Task: estimate the r2SCAN result for a Ge dangling bond (backed by two Si and one Ge) with added OH near the interface of SiO2 on relaxed Si0.75Ge0.25(001) (0.9 Å from interface 1 on the Si0.75Ge0.25 side) (remark: one site in one model; one charge is only metastable; a lower structure may be missing; the passivant also bonds to other atoms; its rebonding leaves an atom further out short of a bond; the same calculation in HSE06 missed its lab check).
Answer: ε(+1/0) − E_VBM, Si0.75Ge0.25 -0.61 eV

Task: estimate the HISS result for B on Si's site with added H near the interface of HfO2/SiO2 on Si0.75Ge0.25(001) strained to Si (7.3 Å into the Si0.75Ge0.25 from interface 1, the upper (001) face of Si0.75Ge0.25 against SiO2) (remark: one site in one model; one charge is only metastable; the same calculation in HSE06 missed its lab check).
Answer: ε(0/-1) − E_VBM, Si0.75Ge0.25 1.45 eV

Q: What does r2SCAN give for Co on Si's site near the interface of pseudomorphic Si0.75Ge0.25 on Si(001) (2.1 Å into the Si0.75Ge0.25 from interface 1, at a site bonded to 4 Si) (remark: one site in one model; one charge is only metastable)?
A: The ε(-1/-2) − E_VBM, Si0.75Ge0.25 is 0.63 eV.